crystal & space group & system & functional & calculated band-gap energy [eV] & observed \\
\hline
Au & I4/mmm & - & TPSS & 0.00 & Au (Fm-3m): band gap = 0 eV (a metal, no gap) \\
NiAs-type BeSe & - & at 4 gigapascals & HISS & 1.29 & BeSe (F-43m) at ambient pressure: band gap = 4.0 eV \\
C$_{8}$H$_{8}$BrNO$_{2}$ & P2$_{1}$ & - & DD-RSH-CAM & 4.89 & - \\
V2ReS6 & Cm & on the lattice of Ta2ReS6 & HSE06+D3(BJ) & 0.00 & - \\